Within r2SCAN+U, W₇PoO₂₄ (space group P1) is found to have an E_form of -1.99 eV/atom.